First-principles data

With MS2, we obtain for SiO2 (space group P6422) (+4.5% biaxial strain in the (0001) plane, other dimensions held) an average electron effective mass of 0.48 mₑ. In the lab, SiO2 (amorphous) shows an electron mass of 0.5 m_e (film, tunnelling effective mass, thermally grown thin oxide, Fowler-Nordheim tunnelling).